First-principles data

Formula & Symmetry & Case & Functional & Remark & Surface energy per unit area [J/m²] \\
\hline
Ti4InSiC2 & P-6m2 & (11-20) surface, 4.6 Å film & SevenNet-0 (machine-learned potential) & - & 1.95 \\
L21 VNi$_2$Al (110) & - & 8.1 Å thick film & mBEEF & doubtful: it includes the strain energy of another functional's geometry & 2.16 \\
AgF2H & R-3m & (11-20) surface, 5.5 Å film & DFT-PBEsol & - & 0.20 \\
Co$_3$GaAl$_2$ (110) & P4/mmm, #123 & 8.0 Å thick film & MACE-MPA-0 (machine-learned potential) & - & 1.87 \\
Ti$_5$Ru$_6$Al (001) & Immm, #71 & 12.9 Å thick film & DFT-HSE06 & doubtful: it includes the strain energy of another functional's geometry & 3.16 \\
MgScPtAu & F-43m & (110) surface, 6.9 Å film & MACE-MPA-0 (machine-learned potential) & - & 0.97 \\
Cs5CuBi2 & R-3m & (11-20) surface, 16.1 Å film & DFT-r2SCAN & - & 0.25 \\
Hf$_3$C$_2$O (100) & C2/m, #12 & 4.9 Å thick film & DFT-r2SCAN & - & 2.82 \\
Ba$_2$NbN$_3$ (001) & C2/c, #15 & 13.1 Å thick film & PET-MAD-S 1.6 (machine-learned potential) & - & 0.80 \\
Mg$_2$CdO$_3$ (010) & Cc, #9 & 10.1 Å thick film & HISS & doubtful: it includes the strain energy of another functional's geometry & 1.20 \\
PrMnGe (100) & P4/nmm, #129 & 4.0 Å thick film & CHGNet 0.3.0 (machine-learned potential) & - & 0.90 \\
LaPtGa$_2$Al (100) & Imm2, #44 & 8.5 Å thick film & PET-OMat-S (machine-learned potential) & - & 1.09 \\
In$_2$AsBi (110) & I$\bar{4}$2d, #122 & 6.9 Å thick film & DFT-HSE06 & doubtful: it includes the strain energy of another functional's geometry & 0.41 \\
CaIrGa3 & I4mm & (100) surface, 8.4 Å film & DFT-r2SCAN & - & 0.99 \\
SrAu$_4$ZnIn (100) & I$\bar{4}$m2, #119 & 3.5 Å thick film & DFT-r2SCAN & - & 0.96 \\
SrLa$_2$P (11$\bar{2}$0) & R3m, #160 & 8.1 Å thick film & DFT-r2SCAN & - & 0.72 \\
Sc$_3$C (11$\bar{2}$0) & R$\bar{3}$m, #166 & 6.5 Å thick film & DFT-HSE06 & doubtful: it includes the strain energy of another functional's geometry & 1.50 \\
Hf2Ti4In2C & I4/mmm & (101) surface, 19.6 Å film & DFT (LDA) & doubtful: it includes the strain energy of another functional's geometry & 1.86 \\
SrCO$_3$ (110) & Ama2, #40 & 5.4 Å thick film & DFT (LDA) & doubtful: it includes the strain energy of another functional's geometry & 0.58 \\
CaAg3Ga3 & P21/m & (001) surface, 8.9 Å film & DFT-r2SCAN & - & 0.92 \\
ordered Mg$_{0.5}$Cd$_{0.5}$O (010) & Pmmn, #59 & 6.7 Å thick film & MS0 & doubtful: it includes the strain energy of another functional's geometry & 0.67 \\
scheelite-type CsTcO$_4$ (001) & - & 13.9 Å thick film & DFT-r2SCAN & - & 0.14 \\
Au$_5$Cu$_4$ (001) & I4/mmm, #139 & 3.6 Å thick film & DFT-HSE06 & doubtful: it includes the strain energy of another functional's geometry & 1.20 \\
Sr$_2$OsH$_6$ (110) & Fm$\bar{3}$m, #225 & 5.3 Å thick film & BLYP & doubtful: it includes the strain energy of another functional's geometry & 0.57 \\
YH2Cl & P6/mmm & (11-20) surface, 7.6 Å film & DFT (LDA) & doubtful: it includes the strain energy of another functional's geometry & 0.68 \\
AgCu7 & I4/mmm & (100) surface, 7.3 Å film & DFT-HSE06 & doubtful: it includes the strain energy of another functional's geometry & 1.28 \\
Ti$_3$RhPt$_2$ (110) & P4/mmm, #123 & 8.0 Å thick film & DFT-r2SCAN & - & 2.19 \\
Hf$_5$In (110) & P4/mmm, #123 & 6.6 Å thick film & MS-B86bl & doubtful: it includes the strain energy of another functional's geometry & 1.60 \\
MgSc2N & P63/mmc & (11-20) surface, 6.4 Å film & HSEsol & doubtful: it includes the strain energy of another functional's geometry & 1.43 \\
NbNi2 & Cmcm & (100) surface, 7.8 Å film & HSEsol & doubtful: it includes the strain energy of another functional's geometry & 2.89 \\
Nb$_8$Au (100) & I4/mmm, #139 & 9.7 Å thick film & optB88-vdW & doubtful: it includes the strain energy of another functional's geometry & 2.87 \\
Sc$_3$As$_2$S (010) & Immm, #71 & 8.0 Å thick film & DFT-r2SCAN & - & 0.71 \\